DFT results

Task: estimate the r²SCAN result for an In atom (with a share of the trapped electrons; neighbours O at 2.05, 2.09, 2.15 and 2.23 Å; nearest metal In at 2.91 Å; 2.16 Å from the defect) at an O vacancy holding one H (charge -1; as H on metal; the missing O was bonded to 3 In and 1 Ga; nearest metals In at 1.7 Å, Ga at 2.2 Å, In at 2.2 Å, Ga at 2.5 Å and Ga at 3.5 Å) in amorphous In-Ga mixed oxide with a molar In-to-Ga ratio of 2:1 (remark: such values missed their lab check, which had only other elements; a learned potential made the glass; metals trap two of the electrons, and in HSE06 such forms are almost never as stable as charge +1; the sign means little, as η is near 1).
Answer: C_Q(¹¹⁵In) 139 MHz and asymmetry ηQ of the quadrupole coupling tensor 0.87

Task: estimate the LAK on r2SCAN geometries result for an In atom (bonded to 6 O; to 5 O without the defect; 2.69 Å from the defect) at interstitial H (charge +1; as a hydroxyl; nearest metals Zn at 2.6 Å, In at 2.7 Å, In at 2.8 Å, Ga at 3.2 Å and Ga at 3.2 Å) in low-density a-InGaZnO₄ (ρ = 5.53 g/cm³) (remark: such values missed their lab check, which had only other elements; a learned potential made the glass; includes a lasting rearrangement of the glass).
Answer: C_Q(¹¹⁵In) -326 MHz

Task: estimate the LAK on r2SCAN geometries result for an In atom (bonded to 4 O; 3.10 Å from the defect) at an O vacancy (charge +2; the missing O was bonded to 3 In and 1 Ga; nearest metals In at 2.2 Å, Ga at 2.2 Å, In at 2.4 Å, In at 2.7 Å and Zn at 3.0 Å) in amorphous oxide with a metal composition of In:Ga:Zn = 4:1:1 (remark: such values missed their lab check, which had only other elements; a learned potential made the glass; includes a lasting rearrangement of the glass).
Answer: C_Q(¹¹⁵In) -64 MHz

Task: estimate the LAK on r2SCAN geometries result for an In atom (bonded to 6 O; 2.84 Å from the defect) at interstitial H (charge +1; as a hydroxyl; nearest metals Ga at 2.7 Å, In at 2.8 Å, In at 2.8 Å, In at 2.8 Å and Zn at 2.9 Å) in amorphous oxide with a metal composition of In:Ga:Zn = 3:1:2 (remark: such values missed their lab check, which had only other elements; a learned potential made the glass; includes a lasting rearrangement of the glass).
Answer: C_Q(¹¹⁵In) 162 MHz